Simulation summary

As<sub>2</sub>Be (space group P2<sub>1</sub>/c)
functional: r2SCAN
pressure coefficient of the band gap dE_g/dP: -6.2 meV/GPa
theoretical volumetric deformation potential of the energy gap: 0.44 eV
theoretical V(∂E<sub>g</sub>^dir/∂V): 0.77 eV
bulk modulus under hydrostatic loading: 71.2 GPa

Mg<sub>14</sub>O<sub>16</sub>VZn (space group P4/mmm)
functional: r2SCAN+U
pressure coefficient of the band gap dE_g/dP: 37.6 meV/GPa
theoretical volumetric deformation potential of the energy gap: -6.37 eV
fractional change in magnetic moment per fractional change in volume: 0.08
bulk modulus under hydrostatic loading: 170 GPa

CaTiTeO6 (space group P-31c)
functional: r2SCAN
pressure coefficient of the band gap dE_g/dP: 15.9 meV/GPa
theoretical volumetric deformation potential of the energy gap: -1.58 eV
theoretical V(∂E<sub>g</sub>^dir/∂V): -1.45 eV
bulk modulus under hydrostatic loading: 99.5 GPa

AsNiO<sub>6</sub>Ti (space group P-31c)
functional: r2SCAN+U
pressure coefficient of the band gap dE_g/dP: -14.1 meV/GPa
theoretical volumetric deformation potential of the energy gap: 2.18 eV
theoretical V(∂E<sub>g</sub>^dir/∂V): 2.44 eV
fractional change in magnetic moment per fractional change in volume: 0.28
bulk modulus under hydrostatic loading: 154 GPa

Cs2CaCdBi2 (space group P-4m2)
functional: r2SCAN+rVV10
pressure coefficient of the band gap dE_g/dP: 105 meV/GPa
theoretical volumetric deformation potential of the energy gap: -2.04 eV
theoretical V(∂E<sub>g</sub>^dir/∂V): -2.58 eV
bulk modulus under hydrostatic loading: 19.4 GPa

C<sub>9</sub>H<sub>9</sub>CuIN<sub>3</sub> (space group P-1)
functional: r2SCAN+rVV10
pressure coefficient of the band gap dE_g/dP: 12.5 meV/GPa
theoretical volumetric deformation potential of the energy gap: -0.16 eV
theoretical V(∂E<sub>g</sub>^dir/∂V): -0.16 eV
bulk modulus under hydrostatic loading: 12.6 GPa

MgNa<sub>2</sub>Sn (space group P6<sub>3</sub>/mmc)
functional: r2SCAN
pressure coefficient of the band gap dE_g/dP: -29.8 meV/GPa
theoretical volumetric deformation potential of the energy gap: 0.74 eV
theoretical V(∂E<sub>g</sub>^dir/∂V): -3.07 eV
bulk modulus under hydrostatic loading: 24.7 GPa

tetragonal hafnium(IV) fluoride
functional: r2SCAN
pressure coefficient of the band gap dE_g/dP: 16.4 meV/GPa
theoretical volumetric deformation potential of the energy gap: -1.87 eV
theoretical V(∂E<sub>g</sub>^dir/∂V): -1.89 eV
bulk modulus under hydrostatic loading: 114 GPa

cobalt(II) metaphosphate (space group C2/c)
functional: r2SCAN+U
pressure coefficient of the band gap dE_g/dP: -19.0 meV/GPa
theoretical volumetric deformation potential of the energy gap: 1.64 eV
theoretical V(∂E<sub>g</sub>^dir/∂V): 1.70 eV
fractional change in magnetic moment per fractional change in volume: 0.01
bulk modulus under hydrostatic loading: 86.4 GPa

AgCuGeSe<sub>3</sub> (space group Cc)
functional: r2SCAN
pressure coefficient of the band gap dE_g/dP: -0.2 meV/GPa
theoretical volumetric deformation potential of the energy gap: 0.01 eV
theoretical V(∂E<sub>g</sub>^dir/∂V): 0.35 eV
bulk modulus under hydrostatic loading: 58.8 GPa

MgO<sub>12</sub>Re<sub>2</sub>Sr<sub>4</sub> (space group R-3m)
functional: r2SCAN
pressure coefficient of the band gap dE_g/dP: 6.3 meV/GPa
theoretical volumetric deformation potential of the energy gap: -0.75 eV
theoretical V(∂E<sub>g</sub>^dir/∂V): -0.93 eV
bulk modulus under hydrostatic loading: 119 GPa

MgMn3Se4 (space group Pmn21)
functional: r2SCAN+rVV10
pressure coefficient of the band gap dE_g/dP: -44.5 meV/GPa
theoretical volumetric deformation potential of the energy gap: 2.38 eV
fractional change in magnetic moment per fractional change in volume: 0.18
bulk modulus under hydrostatic loading: 53.5 GPa

ordered Mg<sub>0.5</sub>Zn<sub>0.5</sub>S (space group R3m)
functional: r2SCAN
pressure coefficient of the band gap dE_g/dP: 63.6 meV/GPa
theoretical volumetric deformation potential of the energy gap: -4.31 eV
theoretical V(∂E<sub>g</sub>^dir/∂V): -4.31 eV
bulk modulus under hydrostatic loading: 67.8 GPa

CaMn<sub>2</sub>O<sub>6</sub>Zr (space group R3)
functional: r2SCAN+U
pressure coefficient of the band gap dE_g/dP: -30.4 meV/GPa
theoretical volumetric deformation potential of the energy gap: 4.16 eV
theoretical V(∂E<sub>g</sub>^dir/∂V): 4.78 eV
fractional change in magnetic moment per fractional change in volume: 0.14
bulk modulus under hydrostatic loading: 137 GPa

YMnInS3 (space group Cmcm)
functional: r2SCAN
pressure coefficient of the band gap dE_g/dP: -95.2 meV/GPa
theoretical volumetric deformation potential of the energy gap: 2.48 eV
theoretical V(∂E<sub>g</sub>^dir/∂V): 2.06 eV
fractional change in magnetic moment per fractional change in volume: 0.04
bulk modulus under hydrostatic loading: 26.0 GPa

molybdic oxide (space group Pc)
functional: r2SCAN+rVV10
pressure coefficient of the band gap dE_g/dP: 181 meV/GPa
theoretical volumetric deformation potential of the energy gap: -4.96 eV
theoretical V(∂E<sub>g</sub>^dir/∂V): -4.93 eV
bulk modulus under hydrostatic loading: 27.4 GPa